Computed values

Compound & Symmetry & Case & Method & Remark & Result \\
\hline
amorphous mixed oxide of indium, gallium and zinc in the atomic proportions 1:1:4 & - & O atom (bonded to 4 Zn; 2.98 Å from the defect) at interstitial H (charge +1; as a hydroxyl; nearest metals Zn at 2.4 Å, Zn at 2.4 Å, Zn at 2.5 Å, Zn at 2.7 Å and Zn at 2.8 Å) & LAK on r2SCAN geometries & such values missed their lab check; a learned potential made the glass & nuclear quadrupole coupling constant C_Q of ¹⁷O 1.47 MHz \\
gaseous HfMe(NMe2) & - & name: (dimethylamido)(methyl)hafnium & ωB97M-V//ωB97X-D3(BJ) & not checked against measurements; the spin-orbit correction may lower a closed shell slightly too much & ionisation energy (vertical) 6.39 eV; IP_ad 6.19 eV \\
C2H5* dissociation into CH3CH* and H* on the Si-terminated C49-TiSi2(021) surface (a < c < b) & - & - & rev-vdW-DF2 & - & stretched C-H bond length in the TS geometry (bond breaking) 1.84 Å; magnitude of the imaginary frequency at the transition state in the rigid-slab approximation 291 cm⁻¹; Bader charge on the adsorbate in the transition state (net) -1.31 e; zero-point energy correction to the forward activation energy -0.16 eV \\
InAs (F-43m) at a substitutional Ge doping level of 5.6×10²⁰ cm⁻³ (In-site dopant fraction x = 3.12%) & - & neutral dopant repeated periodically, cell clamped at the dopant-free r2SCAN+rVV10 lattice, SO coupling ignored & TASK on r2SCAN geometries & the same calculation in HSE06 missed its lab check & calculated ΔE_g on doping (host-like band edges) -0.180 eV \\
a-InGaO (In:Ga = 1:2) & - & O atom (bonded to 1 In and 2 Ga at 1.85 to 2.28 Å), no defects, quench #1 & DFT-r2SCAN & such values missed their lab check; a learned potential made the glass & nuclear quadrupole coupling constant C_Q of ¹⁷O 4.37 MHz; quadrupolar asymmetry parameter η_Q 0.67 \\
Y2Zn17 & R-3m & geometry optimized at the r²SCAN level & PBEsol + Boltzmann transport with a constant relaxation time & the same calculation in r2SCAN missed its lab check on Hall coefficients for a constant mean free path; the mean Hall coefficient's sign depends on the scattering that is assumed; may not be converged & ordinary R_H at 295 K (H ∥ a, low-field limit, negative if electron-like) -1.38 ×10⁻¹⁰ m³/C; low-field ordinary R_H (295 K, H ∥ c) 1.40 ×10⁻¹⁰ m³/C; ordinary Hall coefficient R_0 in the weak-field limit at 295 K, averaged over directions (negative for electron-like carriers) -0.455 ×10⁻¹⁰ m³/C \\
(012) twin plane in monoclinic ZrO2 & - & - & DFT-r2SCAN & not checked against measurements; a lower structure may exist; may depend on the cell's size & work of separation relative to the crystal's relaxed free surfaces 1.91 J/m^2 \\
B2 PdSc & - & no grain boundaries, completely diffuse surface scattering, orientation average & r2SCAN + spin-orbit coupling + a Boltzmann size-effect model & not checked against measurements; its bulk resistivity comes from a calculation that missed its lab check & resistivity of a 5 nm wide square wire at 295 K 26.9 micro-ohm cm; resistivity of a 10 nm wide square wire at 295 K 18.4 micro-ohm cm; resistivity of a 20 nm wide square wire at 295 K 14.3 micro-ohm cm; resistivity of a 50 nm wide square wire at 295 K 11.9 micro-ohm cm \\